DFT results

At the DFT-r2SCAN level, O at the (11-23)[1-100] symmetric tilt grain boundary in hcp Ru (interstitial, 1.21 solute atoms per nm²) shows a minimum O-Ru internuclear distance of 2.00 Å, a q$_{Bader}$(O solute) of -1.00 e and a change in grain boundary normal expansion with respect to the clean boundary of 0.08 Å.